| Compound | Space group | Functional | Result |
|---|---|---|---|
| CsLiBaBr$_4$ | No. 11 | r²SCAN+rVV10 | nearest-neighbour Li–Br distance 2.43 Å; nearest-neighbour Ba–Br distance 3.23 Å; nearest-neighbour Cs–Br distance 3.55 Å |
| LiMgSbO$_4$ | No. 74 | r2SCAN | nearest-neighbour Sb–O distance 1.94 Å; nearest-neighbour Li–O distance 1.99 Å; nearest-neighbour Mg–O distance 2.07 Å |
| BaMg$_4$Ag$_2$Au | No. 166 | r2SCAN | nearest-neighbour Mg–Au distance 2.65 Å; nearest-neighbour Mg–Ag distance 2.73 Å; nearest-neighbour Ba–Mg distance 3.70 Å |
| K$_6$AlSb$_3$ | No. 11 | r²SCAN+rVV10 | nearest-neighbour Al–Sb distance 2.59 Å; NN K–K separation 3.42 Å; nearest-neighbour K–Sb distance 3.48 Å |